With N12, we obtain for YPt$_2$Zn (P4/mmm, no. 123) a DOS within ~0.2 eV of E$_F$ of 0.453 states/eV per atom and an average electron speed at the Fermi level of 6.033 10⁵ m/s.
With SevenNet-l3i5 (machine-learned potential), we obtain for Y4C3 (I-43d) a cell volume per atom of 17.2 Å^3/atom.
With LDA, we obtain for Cu$_2$InAlSe$_3$S (P1, no. 1) a conduction-band effective mass of 0.07 m₀.
Calculations on Zn$_5$S$_2$SeTe$_2$ (R3m, no. 160) (+1% uniaxial strain parallel to [1-100]) with GW (G₀W₀@PBEsol) yield a computed electronic band gap of 1.17 eV.
With PET-OMat-S+D3(BJ) (machine-learned potential), we obtain for Lu2O2S (P-3m1) a mean κ$_{lat}$ (T = 300 K) of 14.94 W/m-K, a κ$_{ph}$(300 K) perpendicular to the c axis of 17.50 W/m-K, a lattice contribution to the c-axis thermal conductivity at room temperature of 9.819 W/m-K and an average κ$_L$ at room temperature (isotopically pure) of 14.99 W/m-K.
Calculations on GeSi$_5$ (Cmc2$_1$, no. 36) with PBEsol yield a ΔE$_f$ of 0.10 eV atom⁻¹.
Calculations on YNiZnSi$_2$ (I-4m2, no. 119) with mBEEF yield a DOS within ~0.2 eV of E$_F$ of 0.220 states/eV per atom.
With rVV10, we obtain for TaNb$_2$S$_2$Se$_4$ (P3m1, no. 156) (using the TaPt$_2$S$_2$Se$_4$ cell parameters) a lowest q = 0 optical phonon frequency ν$_{opt}$ (minus sign if imaginary) of 33.80 cm⁻¹.
With r²SCAN, we obtain for HfZr$_2$Cu (P4/mmm, no. 123) (biaxially strained by +1.6% in the (001) plane) a lowest q = 0 optical phonon frequency ν$_{opt}$ (minus sign if imaginary) of 96.43 cm⁻¹.
With r²SCAN, we obtain for Sc$_5$Nb$_2$O$_{12}$ (C2/m, no. 12) (using the La$_5$Nb$_2$O$_{12}$ cell parameters) (remark: doubtful: a missing or small moment may come from starting with too little spin, or none) a DOS within ~0.4 eV of E$_F$ of 0.116 states/eV per atom.
With r2SCAN+rVV10, we obtain for Cu$_3$PdNi$_4$ (R-3m, no. 166) a magnetic moment of 0.32 μB per atom.
Calculations on CaScCu$_2$Al$_2$ (P-3m1, no. 164) with vdW-DF3-opt2 yield a cell volume per atom of 18.7 Å^3/atom.
With r²SCAN, we obtain for Ba$_3$HfSn$_2$O$_9$ (P-3m1, no. 164) a ΔE$_f$ of -2.88 eV atom⁻¹.
Calculations on ZnMn₂Y (R3m) with PBEsol yield a bulk modulus B$_0$ of 84 GPa.
With M06-SX, we obtain for Al$_2$LaZn$_3$ (P6/mmm, no. 191) a DOS within ~0.2 eV of E$_F$ of 0.327 states/eV per atom.
Calculations on Na$_2$GeSeTe (P2$_1$/m, no. 11) with PBEsol (remark: doubtful) yield a one-third of the trace of the high-frequency dielectric tensor of 9.233 and a direction-averaged n(0) of 3.039.
With B1WC, we obtain for ordered CaS$_{0.8}$Se$_{0.2}$ (C2/m, no. 12) a computed electronic band gap of 3.20 eV.
With PET-OMAD-S+D3(BJ) (machine-learned potential), we obtain for Cs$_2$SnCl$_2$I$_2$ (I4/mmm, no. 139) (biaxially strained by +1.6% in the (100) plane) a strain energy E$_s$ of 2.501 meV per atom and an average in-plane stress (σ$_{xx}$ + σ$_{yy}$)/2 (tensile > 0) of 0.617 GPa.
With r²SCAN, we obtain for AgCuBi$_2$S$_2$Te$_2$ (C2, no. 5) a conduction-band effective mass of 0.49 m₀.
Calculations on Ca$_2$Rh$_3$Pd (R-3m, no. 166) with PET-OMat-S (machine-learned potential) yield a bulk modulus B$_0$ of 116 GPa.
With mBEEF, we obtain for FeCoNi (I4mm, no. 107) a DOS within ~0.2 eV of E$_F$ of 0.820 states/eV per atom, an average electron speed at the Fermi level of 3.512 10⁵ m/s, a spin polarization near the Fermi level of -63.65 % and a maximum site-projected spin moment of 2.832 μ_B.
With rev-vdW-DF2, we obtain for tetragonal YC2 (I4/mmm) (-2% biaxial strain in the (001) plane) a DOS within ~0.2 eV of E$_F$ of 0.254 states/eV per atom, an average electron speed at the Fermi level of 9.358 10⁵ m/s, a strain energy E$_s$ of 9.882 meV per atom and an average in-plane stress (σ$_{xx}$ + σ$_{yy}$)/2 (tensile > 0) of -6.032 GPa.
With MS-B86bl, we obtain for MnBa₂H₇ (Cm) a cell volume per atom of 13.5 Å^3/atom.
Calculations on TiTa3 (P4/mmm) with r²SCAN yield a DOS within ~0.2 eV of E$_F$ of 1.587 states/eV per atom and an average electron speed at the Fermi level of 4.062 10⁵ m/s.
Calculations on ordered Zr$_{0.25}$Ti$_{0.75}$Si (Cm, no. 8) (+2% uniaxial strain parallel to [100]) with r²SCAN yield a distance from zirconium to the furthest atom in its first coordination sphere of 2.891 Å and an average lateral strain of -0.504 %.
With PBEsol, we obtain for ScHfCu$_4$ (P4/mmm, no. 123) (remark: doubtful) an intraband plasma frequency ω$_p$ (E ∥ c) of 2.252 eV and an out-of-plane (c-axis) ρλ product of 54.02 10⁻¹⁶ Ω m².
With r²SCAN, we obtain for ScBiO$_3$ (Cc, no. 9) (biaxially strained by -1.5% in the (100) plane) (remark: without LO-TO splitting) a top zone-centre optical mode of 677 cm⁻¹.
Calculations on Nb5Co (P4/mmm) with WC yield a computed electronic band gap of 0.00 eV.
Calculations on HgSnBi$_2$ (I-42d, no. 122) with PBEsol yield a DOS within ~0.4 eV of E$_F$ of 0.227 states/eV per atom.
With r2SCAN+rVV10, we obtain for CrCdGaF$_6$ (P312, no. 149) a magnetic moment of 0.33 μB per atom.
Calculations on NaPt$_2$Se$_3$ (R-3m, no. 166) with AK13 (remark: doubtful) yield a one-third of the trace of the high-frequency dielectric tensor of 8.662 and a direction-averaged n(0) of 2.943.
Calculations on ordered ZnS$_{0.25}$Te$_{0.75}$ (P3m1, no. 156) with r²SCAN yield a hole effective mass (harmonic mean over directions) of 0.289 m₀.